Calculated properties

compound, space group, functional, result
hexagonal Li10N3Br, #187, r²SCAN shifted to the HSE06 gap, refractive index at 589 nm (E ⊥ c) 2.21; refractive index for 589 nm light polarised parallel to the c-axis 2.19
monoclinic Al2GaBiO6, #15, r²SCAN shifted to the HSE06 gap + SOC, refractive index at 589 nm in a direction 10° from the a axis 1.99; n_b(589 nm) 2.05; refractive index at 16° from [001] at a wavelength of 589 nm 2.09
trigonal Cs3As5O9, #157, r²SCAN shifted to the HSE06 gap, refractive index at 589 nm (E ⊥ c) 1.79; refractive index for 589 nm light polarised parallel to the c-axis 1.76
orthorhombic Cu2AgRbCl4, #23, r²SCAN+rVV10 shifted to the HSE06 gap, RI at 589 nm (along a) 1.88; n_b(589 nm) 1.84; refractive index for 589 nm light polarised parallel to the c-axis 1.85
trigonal Mo2VSe2S4, #156, r²SCAN+rVV10 shifted to the HSE06 gap, refractive index at 589 nm (E ⊥ c) 4.67; refractive index for 589 nm light polarised parallel to the c-axis 3.23
triclinic C7H15B10N, #2, r²SCAN+rVV10 shifted to the HSE06 gap, refractive index at 50° from [001] at a wavelength of 589 nm 1.70; refractive index at 47° from [001] at a wavelength of 589 nm 1.85; refractive index at 589 nm in a direction 40° from the a axis 1.90
monoclinic ZnGeO3 (zinc metagermanate), #15, r²SCAN shifted to the HSE06 gap, refractive index at 589 nm in a direction 33° from the a axis 1.87; n_b(589 nm) 1.88; refractive index at 46° from [001] at a wavelength of 589 nm 1.90
C6H7O2P, Pna21, r²SCAN+rVV10 shifted to the HSE06 gap, RI at 589 nm (along a) 1.66; n_b(589 nm) 1.82; refractive index for 589 nm light polarised parallel to the c-axis 1.90
tetragonal VNaN2, #122, r²SCAN shifted to the HSE06 gap, refractive index at 589 nm (E ⊥ c) 3.17; refractive index for 589 nm light polarised parallel to the c-axis 3.38
CsScO2, I-42d, r²SCAN shifted to the HSE06 gap, refractive index at 589 nm (E ⊥ c) 1.84; refractive index for 589 nm light polarised parallel to the c-axis 1.81
trigonal Mo2VBaO8, #164, r²SCAN+U shifted to the HSE06 gap, refractive index at 589 nm (E ⊥ c) 3.97; refractive index for 589 nm light polarised parallel to the c-axis 2.67
rhombohedral NpI2F, #160, r²SCAN+rVV10 shifted to the HSE06 gap, refractive index at 589 nm (E ⊥ c) 2.17; refractive index for 589 nm light polarised parallel to the c-axis 2.21
orthorhombic Fe2Li2SiO6, #21, r²SCAN+U shifted to the HSE06 gap, RI at 589 nm (along a) 1.72; n_b(589 nm) 1.76; refractive index for 589 nm light polarised parallel to the c-axis 1.72
orthorhombic HfGeTe4, #36, r²SCAN+rVV10 shifted to the HSE06 gap, RI at 589 nm (along a) 4.28; n_b(589 nm) 3.79; refractive index for 589 nm light polarised parallel to the c-axis 4.71
Y2AgAuSe4, P-6m2, r²SCAN+rVV10 shifted to the HSE06 gap, refractive index at 589 nm (E ⊥ c) 2.46; refractive index for 589 nm light polarised parallel to the c-axis 2.79
monoclinic AcYK2Te4, #10, r²SCAN+rVV10 shifted to the HSE06 gap, index of refraction at 589 nm for light polarized perpendicular to the ab-plane 2.51; n_b(589 nm) 2.73; RI at 589 nm (along a) 2.75
monoclinic Tl3LiTe2S6, #12, r²SCAN shifted to the HSE06 gap + SOC, refractive index at 589 nm in a direction 15° from the a axis 4.64; n_b(589 nm) 4.93; refractive index at 31° from [001] at a wavelength of 589 nm 4.99
tetragonal NbCs2I4Cl2, #139, r²SCAN+rVV10 shifted to the HSE06 gap, refractive index at 589 nm (E ⊥ c) 2.17; refractive index for 589 nm light polarised parallel to the c-axis 2.08
monoclinic Pd3Bi2O8, #12, r²SCAN shifted to the HSE06 gap, "n_b(589 nm) 3.18; refractive index at 10° from [001] at a wavelength of 589 nm 3.26; refractive index (589 nm, nearly ⊥ bc plane) 4.03"
monoclinic NbCoCa2O6, #14, r²SCAN+U shifted to the HSE06 gap, "refractive index at 8° from [001] at a wavelength of 589 nm 2.32; refractive index (589 nm, nearly ⊥ bc plane) 2.33; n_b(589 nm) 2.34"
monoclinic Ge3Cl5F, #8, r²SCAN+rVV10 shifted to the HSE06 gap, refractive index at 589 nm in a direction 33° from the a axis 2.03; refractive index at 27° from [001] at a wavelength of 589 nm 2.07; n_b(589 nm) 2.19
C6H10S2, P21/c, r²SCAN+rVV10 shifted to the HSE06 gap, n_b(589 nm) 1.75; index of refraction at 589 nm for light polarized perpendicular to the ab-plane 1.77; RI at 589 nm (along a) 1.92
orthorhombic Ag5YS4, #71, r²SCAN shifted to the HSE06 gap, RI at 589 nm (along a) 2.87; n_b(589 nm) 3.12; refractive index for 589 nm light polarised parallel to the c-axis 3.08
tetragonal Al2BaTe4, #87, r²SCAN+rVV10 shifted to the HSE06 gap, refractive index at 589 nm (E ⊥ c) 2.79; refractive index for 589 nm light polarised parallel to the c-axis 2.96